r2SCAN ΔSCF predicts that a Zn atom (neighbours O at 1.89, 1.91, 1.99 and 2.14 Å; nearest metal Zn at 2.83 Å; 2.48 Å from the defect) at an O vacancy (charge +2; the missing O was bonded to 1 In and 2 Zn; nearest metals In at 2.2 Å, Zn at 2.4 Å, Zn at 2.5 Å, Ga at 2.7 Å and Ga at 2.8 Å) in non-crystalline InGaZnO4 (remark: not checked against measurements; a learned potential made the glass; without the cell's charged background, about 0.2 eV higher per unit of positive charge) has a Zn 2p core-level shift (CLS) from the mean Zn binding energy in the pristine film of 0.31 eV.